CH2CHCO* → CHCHCO* + H* on Ni(111) was studied in rev-vdW-DF2, where its length of the breaking C-H bond in the transition state equals 1.67 Å, its transition-state imaginary-mode wavenumber with immobile slab atoms, sign dropped equals 834 cm^-1, its q_Bader(ads) at the TS equals -0.78 e and its ZPE correction to the forward barrier equals -0.13 eV.

Within r2SCAN on r2SCAN+rVV10 geometries, reacted SiCl4 (split into Cl3Si (on O) and Cl (on Hf)) on HfO2 (amorphous, 6.7 surface F per nm²) (θ = 0.84 nm⁻²) (remark: one small patch, and a learned potential made the glass; the surface is metastable, as it has a lower form; other products may be lower) is found to have a ΔVL on adsorption with respect to the adsorbate-free substrate of 0.34 eV.

gaseous GeH(OH)3 (name: trihydroxygermane) was studied in binary-encounter-Bethe (BEB) theory on G0W0 levels//ωB97X-D3(BJ) (remark: this method missed its lab check), where its maximum total ionisation cross section by electron impact equals 9.24 Å².

Within r²SCAN, S on Ru's site at the coherent twin boundary on (111) in Ru (Fm-3m) is found to have a Bader charge of S at the site nearest the fault plane of -0.58 e, a nearest-neighbour distance of S at the site closest to the fault plane of 2.441 Å, a Bader charge of S far from the fault of -0.59 e, a d_NN(S) far from the fault of 2.383 Å and a relaxation volume far from the fault of 2.2 Å3.

Within r2SCAN ΔSCF on r2SCAN+rVV10 geometries, a Cl atom (bonded to Al; accepting an H bond from N) of intact adsorbed AlMe2Cl on amorphous Si3N4 with 4.3 F and 4.3 NH per nm² (coverage 0.86 per nm²) (remark: its lab check passed, but had no case like this; one small patch, and a learned potential made the glass; the surface is metastable, as it has a lower form) is found to have a Cl 2p3/2 binding energy (referenced to the vacuum level of the adsorbate-free surface, calibrated to one measured line) of 203.29 eV.

The reaction Y-O + NH3 → Y-NH2 + H-O of one molecule with one Y-O bond in amorphous phase of Y2O3 (for one 2.21 Å Y–O linkage taken as typical, its attacked Y having 6 bonds to O and its outgoing O bridging 4 Y at 94°, 106° and 132° to the linkage) was studied in r2SCAN+rVV10 (remark: barely checked against measurements; a learned potential made the glass; other bonds change too; probably about 0.2 eV too low, to judge by coupled cluster on molecules; the search is unsure in glasses with a metal; the highest of 2 saddles; includes the molecule's move from another atom, where it may react more easily; the attacked bond doesn't fully break), where its E_a (from the molecule's lowest state next to the bond) equals 1.07 eV.

Within r2SCAN+rVV10, an F atom (bonded to Ta; F-Ta 1.88 Å) of intact adsorbed TaF5 on Ir(111), with a quarter layer of O in fcc hollows (2×2) (coverage 0.98 per nm²) (remark: a bond of the surface opens) is found to have a height above the topmost non-hydrogen atom of the adsorbate-free surface of 2.9 Å.

MgZnO2 (Pmc21) with Al on 6.25% of the Mg sites (1.3×10²¹ cm⁻³) (ordered alloy, periodic array of neutral dopants, at the undoped r2SCAN lattice) was studied in r²SCAN (remark: the same calculation in HSE06 missed its lab check), where its spin-orbit-induced relative change in m*_opt of the undoped host at equivalent rigid-band electron doping equals 0.0 %.

Within r²SCAN, a nearest-neighbor B_Al–Ga_Al pair in wurtzite aluminum nitride (charge state 0) is found to have a Bader charge on a single N atom at 1.0 Å from the defect centre of -2.14 e, a Bader charge on a single N atom at 2.1 Å from the defect centre of -2.20 e, a 2-atom average of the N net atomic charge (Bader) at 2.3 Å from the defect center of -2.34 e, a 4-atom average of the Al net atomic charge (Bader) at 2.6 Å from the defect center of 2.41 e, a Bader charge on a single N atom at 3.0 Å from the defect centre of -2.35 e and a 2-atom average of the N net atomic charge (Bader) at 3.1 Å from the defect center of -2.21 e.

interstitial H in amorphous Sn-Zn-O with an Sn/Zn atomic ratio of 2/1 (mean across sites, E_F at CBM, reservoir ½H2) was studied in HISS (remark: a learned potential made the glass; not checked against measurements), where its E_f (q = +1) equals -0.61 eV and its defect formation energy for q = -1, with only the hydride counted at q = -1 equals 1.04 eV.

the reaction H2* → 2 H* on Ni/Si-terminated NiSi(111) precovered with 1.9 (EtCp) per nm² (1.54 nm² cell) was studied in optB88-vdW//rev-vdW-DF2 (remark: the same calculation in rev-vdW-DF2 missed its lab check on clean surfaces' barriers; the clean surface's cell may differ in width; it binds differently on the clean surface), where its transition-state destabilisation relative to the clean surface, both energies referenced to the gas (positive = less stable) equals 0.06 eV.

Within RPBE//r2SCAN+rVV10, the etch step *Ga + *AsH + HF(g) + NH3(g) → *Ga-F + *AsH-H + NH3(g) (HF splitting its H-F bond over Ga and AsH, with NH3 as the proton's relay) on GaAs(100)-(2×2) surface whose top layer is As dimers, each with one H (A = 1.28 nm² per surface cell) (remark: not checked against measurements; a higher saddle may lie on the way; a lower path may exist; the saddle covers only a later part of the step) is found to have an E_a from the adsorbed state of 0.84 eV and a saddle-point energy relative to the separated reactants of 0.52 eV.

Within r2SCAN on HSE06 geometries, a nearest-neighbor In_Sn–In_Sn pair in tetragonal rutile stannic oxide (charge 0, spin 1, about Cs symmetry, nucleus: Sn with 6 O at 2.01 to 2.13 Å, 2.13 Å from the atom with the most spin) (remark: the isotropic part lacks core polarization) is found to have an a_iso(¹¹⁹Sn) of 79.9 MHz and an anisotropic part (A∥ − a)/2 of the ¹¹⁹Sn hyperfine interaction of 3.15 MHz.

Within GGA-PBEsol, randomly placed Ru atoms on Ta sites in Ta (Im-3m) (6.0 per 100 lattice sites) is found to have a smallest nearest-neighbour separation between ruthenium atoms of 2.90 Å, a minimum Ru–Ta nearest-neighbor distance of 2.70 Å and a smallest nearest-neighbour separation between tantalum atoms of 2.74 Å.

a single C atom on a pristine freestanding 1H-WS2 monolayer was studied in r2SCAN+rVV10 (remark: not checked against measurements), where its further energy gain over its best ordinary site (at a site where it displaces an atom of the sheet, at coarser settings) equals 1.73 eV.

A Ga atom (bonded to 5 O; 3.85 Å from the defect) at an O vacancy (charge 0; the missing O was bonded to 2 Ga; nearest metals Ga at 1.7 Å, Ga at 1.7 Å, Zn at 2.7 Å, Ga at 2.9 Å and Zn at 3.1 Å) in amorphous In-Ga-Zn-O (In:Ga:Zn = 1:4:1) was studied in LAK on r2SCAN geometries (remark: such values missed their lab check; a learned potential made the glass), where its ⁷¹Ga quadrupolar coupling constant C_Q equals 18.6 MHz.